Task: estimate the LDA result for PdPtSe2O6 (P-1) (-3% axial strain along [001] at fixed cross-section).
Answer: calculated bandgap energy 0.76 eV